NbP (I41md), (110) surface, 4.7 Å film | RPBE | WF: 4.34 eV
L10 NiCu(110) surface (P4/mmm), thickness t = 10.6 Å | LDA | WF: 5.21 eV
ZrGeTe(100) surface (P4/nmm), thickness t = 3.8 Å | GGA-PBE | WF: 4.41 eV
TaMo(100) surface (Cmmm), thickness t = 8.1 Å | r²SCAN | WF: 3.80 eV
B19 MoIr(100) surface (Pmma), thickness t = 13.4 Å | GGA-PBE | WF: 4.77 eV
epsilon-Ag3Sn(100) surface (Pmmn), thickness t = 12.2 Å | r2SCAN+rVV10 | WF: 4.53 eV
Pt2Si3(0001) surface (P63/mmc), thickness t = 12.1 Å | optB88-vdW | WF: 4.51 eV
HfCuGe(001) surface (I4/mmm), thickness t = 13.3 Å | revPBE | WF: 2.99 eV